Simulation summary

- (1 1 0) TcRb$_2$Br$_2$I$_4$ surface [C2/m, monoclinic], slab thickness = 12.3 Å: r2SCAN meta-GGA D(E) averaged from about 0.2 eV below to about 0.2 eV above E$_F$ 1.410 states/eV per atom
- (1 1 0) PtMoHf$_2$Si$_2$ surface [Pmn2$_1$, orthorhombic], slab thickness = 9.7 Å: r2SCAN meta-GGA D(E) averaged from about 0.2 eV below to about 0.2 eV above E$_F$ 0.691 states/eV per atom
- Ru$_3$W [I4/mmm, tetragonal]: HSE12 D(E) averaged from about 0.2 eV below to about 0.2 eV above E$_F$ 0.578 states/eV per atom
- Ga$_4$Mn$_2$Y [I4/mmm, tetragonal]: r2SCAN+rVV10 D(E) averaged from about 0.2 eV below to about 0.2 eV above E$_F$ 0.494 states/eV per atom, DOS spin polarization near E$_F$ -19.74 %, highest spin moment of any atom 3.506 μB
- Pd$_4$Pt$_3$Hf [Immm, orthorhombic]: HSE06 hybrid DFT D(E) averaged from about 0.2 eV below to about 0.2 eV above E$_F$ 0.511 states/eV per atom
- (11$\bar{2}$0) WNbTa$_2$C$_4$ surface [R3m, rhombohedral], slab thickness = 7.8 Å: HSE06 hybrid DFT D(E) averaged from about 0.2 eV below to about 0.2 eV above E$_F$ 0.280 states/eV per atom
- (1 0 1) ZnMgSr surface [P4/nmm, tetragonal], slab thickness = 7.9 Å: HSE06 hybrid DFT D(E) averaged from about 0.2 eV below to about 0.2 eV above E$_F$ 0.606 states/eV per atom
- (1 0 0) Cu$_2$PtFe surface [I$\bar{4}$m2, tetragonal], slab thickness = 3.7 Å: r2SCAN meta-GGA D(E) averaged from about 0.2 eV below to about 0.2 eV above E$_F$ 0.616 states/eV per atom, highest spin moment of any atom 3.445 μB
- (1 0 0) NiNbAs surface [Pnma, orthorhombic], slab thickness = 12.5 Å: HSE06 hybrid DFT D(E) averaged from about 0.2 eV below to about 0.2 eV above E$_F$ 0.460 states/eV per atom
- CuAuBa$_2$ [Amm2, orthorhombic]: HSE03 D(E) averaged from about 0.2 eV below to about 0.2 eV above E$_F$ 0.656 states/eV per atom, Fermi velocity averaged over the Fermi surface 4.627 10⁵ m/s
- (0 0 1) Pd$_2$Ta surface [I4/mmm, tetragonal], slab thickness = 4.2 Å: optPBE-vdW D(E) averaged from about 0.2 eV below to about 0.2 eV above E$_F$ 1.380 states/eV per atom
- ZrSeTe [P21/m]: OFR2 D(E) averaged from about 0.2 eV below to about 0.2 eV above E$_F$ 0.115 states/eV per atom
- VSe$_2$ [Cmce, orthorhombic], sheet, 4 layers thick: v2-sregTM D(E) averaged from about 0.2 eV below to about 0.2 eV above E$_F$ 0.157 states/eV per atom, DOS spin polarization near E$_F$ -48.18 %, highest spin moment of any atom 1.031 μB
- (0 0 1) SrBaGe$_3$ surface [Cmcm, orthorhombic], slab thickness = 4.2 Å: r2SCAN+SOC D(E) averaged from about 0.2 eV below to about 0.2 eV above E$_F$ 0.574 states/eV per atom
- YCoSn [Pnma], (100) surface, 10.8 Å film: EV93 D(E) averaged from about 0.2 eV below to about 0.2 eV above E$_F$ 0.749 states/eV per atom
- Mg6CuZn [I4/mmm], (100) surface, 11.0 Å film: r2SCAN meta-GGA (remark: doubtful) D(E) averaged from about 0.2 eV below to about 0.2 eV above E$_F$ 0.414 states/eV per atom